Simulation summary

Formula	Symmetry	Method	Result
Y6RhPt5	Immm	r²SCAN	Y 4d PDOS at E_F (states/eV/Y atom) 0.44; Rh 4d PDOS at E_F (states/eV/Rh atom) 0.37; Pt 5d PDOS at E_F (states/eV/Pt atom) 0.18
Zr₃CrMn₈	P1	r²SCAN	Zr 4d PDOS at E_F (states/eV/Zr atom) 0.68; Cr 3d PDOS at E_F (states/eV/Cr atom) 0.49; Mn 3d PDOS at E_F (states/eV/Mn atom) 0.51
LaHfPd₆	P4/mmm	r²SCAN	La 5d PDOS at E_F (states/eV/La atom) 0.23; La 4f PDOS at E_F (states/eV/La atom) 0.033; Hf 5d PDOS at E_F (states/eV/Hf atom) 0.34; Pd 4d PDOS at E_F (states/eV/Pd atom) 0.036
Y₂NiIrIn₄	Amm2	r²SCAN	Y 4d PDOS at E_F (states/eV/Y atom) 0.77; Ni 3d PDOS at E_F (states/eV/Ni atom) 0.41; Ir 5d PDOS at E_F (states/eV/Ir atom) 0.40; In 5s PDOS at E_F (states/eV/In atom) 0.041; In 5p PDOS at E_F (states/eV/In atom) 0.39
ScMn₁₀Si₂	Cmcm	r²SCAN	Sc 3d PDOS at E_F (states/eV/Sc atom) 0.84; Mn 3d PDOS at E_F (states/eV/Mn atom) 0.69; Si 3p PDOS at E_F (states/eV/Si atom) 0.18
Zr₃Ni₂Ru	P4/mmm	r²SCAN	Zr 4d PDOS at E_F (states/eV/Zr atom) 0.80; Ni 3d PDOS at E_F (states/eV/Ni atom) 0.60; Ru 4d PDOS at E_F (states/eV/Ru atom) 0.33
ScZrIrPd	F4̄3m	r²SCAN	Sc 3d PDOS at E_F (states/eV/Sc atom) 0.53; Zr 4d PDOS at E_F (states/eV/Zr atom) 0.84; Ir 5d PDOS at E_F (states/eV/Ir atom) 0.27; Pd 4d PDOS at E_F (states/eV/Pd atom) 0.29
La₆As₃Te₂Se	C2/m	r2SCAN+rVV10	Se 4p PDOS at E_F (states/eV/Se atom) 0.060